Calculations on Bi2MnInO6 (#1) with r2SCAN+U and HSE06 (remark: signs depend on the cell's orientation) yield a d21 of 10.9 pC/N, a d22 of 13.1 pC/N, a d23 of -13.8 pC/N, a d24 of 3.2 pC/N, a d25 of 3.0 pC/N and a d26 of -11.8 pC/N.
Calculations on Ag4TiTe4 (#121) with r2SCAN+rVV10 and r2SCAN (remark: signs depend on the cell's orientation) yield a d14 of -19.7 pC/N and a d36 of -5.0 pC/N.
Calculations on beta-CaB4O7 with r2SCAN (remark: signs depend on the cell's orientation) yield a d15 of -6.0 pC/N, a d24 of -4.4 pC/N, a d31 of -3.2 pC/N, a d32 of -1.6 pC/N and a d33 of -1.2 pC/N.
Calculations on α-Cu(NO3)2 with r2SCAN and HSE06 (remark: signs depend on the cell's orientation) yield a d15 of 1.8 pC/N, a d24 of -5.8 pC/N, a d31 of 1.4 pC/N, a d32 of -7.1 pC/N and a d33 of 0.4 pC/N.
With r2SCAN+U and HSE06, we obtain for TiV3O8 (P1) (remark: signs depend on the cell's orientation) a d21 of 2.3 pC/N, a d22 of -3.0 pC/N, a d23 of 1.0 pC/N, a d24 of 1.1 pC/N, a d25 of 0.8 pC/N and a d26 of -1.8 pC/N.
With r2SCAN+rVV10 and r2SCAN, we obtain for Ba2TeSe5 (Cm) (remark: signs depend on the cell's orientation) a d31 of 2.9 pC/N, a d32 of 0.0 pC/N, a d33 of -2.1 pC/N and a d35 of -1.3 pC/N.
With r2SCAN, we obtain for Sr2MgHfS5 (#36) (remark: signs depend on the cell's orientation) a d15 of 13.4 pC/N, a d24 of 5.1 pC/N, a d31 of -2.4 pC/N, a d32 of 0.2 pC/N and a d33 of 16.5 pC/N.
Calculations on Lu4Zr3O12 (#1) with r2SCAN (remark: signs depend on the cell's orientation) yield a d21 of -1.4 pC/N, a d22 of 0.6 pC/N, a d23 of 2.2 pC/N, a d24 of -1.9 pC/N, a d25 of -2.1 pC/N and a d26 of -2.0 pC/N.
Calculations on Zn2Al2S5 (P21) with r2SCAN (remark: signs depend on the cell's orientation) yield a d14 of 0.0 pC/N, a d16 of 5.0 pC/N, a d21 of 1.3 pC/N, a d22 of -2.8 pC/N, a d23 of 1.4 pC/N and a d25 of 0.0 pC/N.
With r2SCAN+rVV10 and PBEsol+U, we obtain for AgMnInTe3 (Cm) (remark: signs depend on the cell's orientation) a d31 of 2.1 pC/N, a d32 of -2.2 pC/N, a d33 of 0.4 pC/N and a d35 of -0.5 pC/N.
With r2SCAN+rVV10 and r2SCAN, we obtain for Ag2CdSiSe4 (#121) (remark: signs depend on the cell's orientation) a d14 of -16.6 pC/N and a d36 of -10.3 pC/N.
Calculations on Ca2LaTaO6 (#7) with r2SCAN (remark: signs depend on the cell's orientation) yield a d11 of 2.8 pC/N, a d12 of -3.9 pC/N, a d13 of -0.1 pC/N, a d15 of -2.3 pC/N, a d24 of -2.1 pC/N and a d26 of -1.2 pC/N.